First-principles data

| Crystal | System | Theory | Remark | Result |
|---|---|---|---|---|
| amorphous multicomponent oxide with In, Ga and Zn cations in a mole ratio of 3:1:2 | Ga atom (bonded to 4 O at 1.81 to 1.93 Å), melt-quench model no. 3, without defects | r2SCAN | such values missed their lab check; a learned potential made the glass; the sign means little, as η is near 1 | ⁷¹Ga NMR quadrupolar coupling parameter C_Q -14.3 MHz; EFG asymmetry parameter η 0.94 |
| HBr adsorbed on bare TiN(100) | coverage 0.86 per nm², intact | r2SCAN+rVV10 | this method missed its lab check; the program warned about an electronic state; at best metastable, as a reacted form is lower in r2SCAN+rVV10 | adsorption energy, defined as E(adsorbate/surface) − E(surface) − E(free adsorbate) -0.30 eV |
| (100)-oriented Si0.5Ge0.5 in the 2×1 dimer reconstruction with one chemisorbed H at every dimer atom | C atom (in C2H5; bonded to 3 H and C) of reacted C2H4 (turned into C2H5 (with H from the slab, on Si)), coverage = 0.82/nm2 | r2SCAN ΔSCF on r2SCAN+rVV10 geometries | one random arrangement of the alloy; other products may be lower | carbon 1s ionisation energy referred to the adsorbate-free surface's vacuum level after calibration against a single measured line 289.41 eV |
| c-C5H5(a) → c-[CCHCHCHCH](a) + H(a) on Al3Ta(110) (Al-terminated) | - | RPBE//rev-vdW-DF2 | - | activation barrier relative to the adsorbed reactant 1.75 eV |
| W on In's site with added H near the interface of amorphous HfO2 on amorphous In3GaZn2O8 | 6.6 Å into the amorphous In3GaZn2O8 from interface 1 | r2SCAN | one site in one model; not checked against measurements | binding energy of H relative to a free H atom (positive if bound), Fermi level at the VBM of amorphous In3GaZn2O8 4.04 eV; H binding energy with E_F at midgap of a-In3GaZn2O8 (free-atom reference, positive = bound) 3.45 eV; E_b(H) at E_F = E_C of a-In3GaZn2O8 (vs. free H atom, E_b > 0 means bound) 2.86 eV |
| clean tungsten (110) surface | inhibitor layer of tris(dimethylamino)(methyl)silane (bound by SiMe(NMe2)3 → SiC5H15N2* + C2H6N*), cell footprint 1.48 nm² | RPBE//r2SCAN+rVV10 | r2SCAN+rVV10 missed its lab check on layers' densities and losses | saturation coverage, until sites run out or further molecules gain over 1.7 eV less than the first 0.7 molecules per nm² |
| amorphous In-Ga-Zn oxide (In:Ga:Zn = 1:1:2) | Ga atom (bonded to 4 O at 1.85 to 1.90 Å), defect-free, quenched sample 6 | HSE06 on r2SCAN geometries | such values missed their lab check; a learned potential made the glass | ⁷¹Ga NMR quadrupolar coupling parameter C_Q 32.4 MHz |
| gas-phase dissociation GaMe2(OCH2CF3) → GaMe(OCH2CF3) + CH3 | - | ωB97M-V//ωB97X-D3(BJ) | not checked against measurements | BDE(0 K) 3.24 eV |
| interstitial H in amorphous Ga-Zn oxide (Ga:Zn = 2:1) | 168-atom sample no. 4 | r2SCAN | a learned potential made the glass; not checked against measurements | mean energy over all O sites relative to the most stable form found, charge +1 1.00 eV; σ_E over all O sites, q = +1 0.41 eV |
| a-Si3N4 with an areal density of 4.3 per nm² for NH2 and 4.3 per nm² for NH | reaction GeH4 → GeH3* + H* (with the H going to the surface's N, opening one of the surface's Si-N bonds), lateral cell area 1.16 nm², under 10 Pa of gas | transition-state theory on ωB97M-V//r2SCAN+rVV10 | r2SCAN+rVV10 missed its lab check on sticking probabilities; its edge-sharing tetrahedra may be unusually reactive; one patch of a glass that a learned potential made; the product can fall back, so it assumes a further step that takes 1 s; the slab has a lower form | log10 of the net turnover frequency in s⁻¹ at 150 °C, neglecting competing reactions -13.3; log10 of the net turnover frequency in s⁻¹ at 250 °C, neglecting competing reactions -12.9; log10 of the net turnover frequency in s⁻¹ at 350 °C, neglecting competing reactions -12.5; log10 of the net turnover frequency in s⁻¹ at 450 °C, neglecting competing reactions -12.3 |
| electron-induced ion-pair dissociation of gaseous TiF4(OH2) into H2O⁺ and TiF4⁻ | - | ωB97M-V//ωB97X-D3(BJ) | not checked against measurements | thermochemical reaction threshold ΔE(0 K) 11.20 eV |
| Ca and Hf co-doped wurtzite GaN (4.17% and 4.17% of cation sites, respectively) | stress-free, single Ga44Ca2Hf2N48 special quasirandom structure, lowest-barrier path found without constraints for polarization reversal in 48 formula units | PBEsol | not checked against measurements | barrier height for polarization switching 101.3 meV per formula unit |
| rutile O2Sn | gold interstitial (Au_i) | DD-RSH-CAM | a lower state may be missing; spin-orbit coupling matters here, and is left out; less sure for a partly filled d or f shell; the host's gap may be too wide; this method missed its lab check | charge-state transition level (3+/2+) referenced to the VBM 2.23 eV; charge-state transition level (3+/2+) under the CBM 1.91 eV; charge-state transition level (2+/+) referenced to the VBM 2.51 eV; charge-state transition level (2+/+) under the CBM 1.63 eV |
| gas-phase ligand-exchange reaction TiBr4 + Al(CH3)2Cl → TiBr3Cl + Al(CH3)2Br | - | ωB97X-D3(BJ) | - | Ti-Cl bond length in the first product (bond formed by the reaction) 2.15 Å; Ti–Cl Mayer bond order in the first product (new bond) 1.23; q_Hirshfeld(Ti) in product 1 0.33 e; Al-Br distance (new bond, second product) 2.27 Å; second-product Mayer bond order for the newly created Al–Br bond 1.12; Al Hirshfeld charge (product 2) 0.55 e |
| baddeleyite (O2Zr) | nitrogen interstitial (N_i) | DD-RSH-CAM | a lower state may be missing; a charge may not be stable; this method missed its lab check | charge-state transition level (+/0) referenced to the VBM 3.23 eV; charge-state transition level (+/0) under the CBM 3.06 eV; charge-state transition level (0/-) referenced to the VBM 3.27 eV; charge-state transition level (0/-) under the CBM 3.02 eV |
| bcc-Mo Σ11[1-10](332) STGB with Cl impurities | 1.07 solutes per nm² of boundary | r2SCAN | this method missed its lab check | solute segregation energy from its most stable site in bulk Mo to the most favourable segregation site (negative for exothermic segregation) -1.83 eV |